DFT results

1. SiO2(101)-supported Sb_2 (α-cristobalite phase, 2.4 –OSiMe3 and 2.4 –OH per nm² of surface), lowest-energy geometry found, no chemical reaction with the support: r2SCAN+rVV10 (remark: this method missed its lab check; may include a change of the surface itself; an atom lies within the surface) per-atom atomization energy of the supported cluster, to free atoms and the bare surface 1.58 eV